DFT results

With DFT (r2SCAN), we obtain for AlZn2Au4Sr (space group R-3m, No. 166) a wavelength of the reflectance dip of 570 nm and a minimum reflectance of the dip of 65 %. With r²SCAN+rVV10, we obtain for RbCd3Cl7 (space group C2/m) an effective mass of holes in the b direction of 1.1 m_0, a hole eff. mass (20° from a) of 2.3 m_0 and a mh* (20° from c*) of 8.8 m_0. With DFT (r2SCAN), we obtain for GaNiSb (space group F-43m, No. 216) a lightness in the CIE L*a*b* color space of 84, a CIELAB a* of -7, a CIE b* of 5 and a chroma C* of 8. With DFT (r2SCAN), we obtain for Pt3PdBa2 (space group R-3m, No. 166) a N(EF) including spin-orbit coupling of 0.32 per eV per atom. With DFT (r2SCAN), we obtain for Sr2Ag3Sn4Ge (space group P-4m2) a lightness in the CIE L*a*b* color space of 78, a CIELAB a* of -1, a CIE b* of 0.00 and a chroma C* of 1. Calculations on AuMgLaSi2 (space group I-4m2, No. 119) with DFT (r2SCAN) yield an ωp of 2.97 eV, a root-mean-square Fermi velocity of 5.14 ×10⁵ m/s, a product of resistivity and mean free path of 31.7 ×10⁻¹⁶ Ω m², a minimum plasma frequency of 2.80 eV, a highest plasma frequency ωp in any direction of 3.05 eV and a resistivity × MFP along the best axis of 31.0 ×10⁻¹⁶ Ω m². Calculations on Np2MnCuO8 (space group Cmmm, No. 65) with hybrid DFT (HSE06) yield a calculated minimum direct energy gap of 0.90 eV. With hybrid DFT (HSE06), we obtain for Rb3AsSe16 (space group Fd-3, No. 203) a calculated minimum direct energy gap of 1.81 eV and a calculated energy gap including spin-orbit interaction of 1.76 eV. Calculations on ZnCuLa (space group P-62m, No. 189) with DFT (r2SCAN) yield a closest Cu–Zn contact distance of 2.62 Å and a closest La–Cu contact distance of 3.00 Å. With DFT (r2SCAN), we obtain for MoMn2GeN (space group P4/mmm) a real relative permittivity (n² − k²) at 633 nm of 1.4 and a dielectric loss factor ε″ at 633 nm wavelength of 20. With DFT (r2SCAN), we obtain for FePd8Au3 (space group P-1) an average volume per atom of 15.4 Å³ per atom. Calculations on Ta4Nb5Au (space group P4/mmm) with DFT (r2SCAN) yield a resistivity–mean free path product along the worst axis of 12.5 ×10⁻¹⁶ Ω m². With DFT (r2SCAN), we obtain for GaAu2Mg3Ca2 (space group Cm, No. 8) a modulus of rigidity of 20.4 GPa, an elastic modulus of 54.0 GPa, a lateral contraction ratio ν of 0.32, a calculated density of 5.64 g/cc, a K of 49.5 GPa and a universal anisotropy index A^U of 2.5. Calculations on Nb2Mn4Ga3C3 (space group C2/c) with DFT (r2SCAN) yield a 4d orbital population per Nb atom (occupied states) of 4.2, a niobium 4d band centre (filled states only, Fermi level at zero) of -3.43 eV, a 3d orbital population per Mn atom (occupied states) of 5.6, a manganese 3d band centre (filled states only, Fermi level at zero) of -2.97 eV, a 4s orbital population per Ga atom (occupied states) of 1.1 and a gallium 4s band centre (filled states only, Fermi level at zero) of -7.13 eV. With DFT (r2SCAN), we obtain for GaLa3 (space group Pm-3m, No. 221) an ε2 at 3 eV excluding the intraband (Drude) term of 9.0 and an ε2 at 5 eV excluding the intraband (Drude) term of 6.3. With DFT (r2SCAN), we obtain for Ni6GaSi (space group P4/mmm) a ΔHf of -0.36 eV/atom.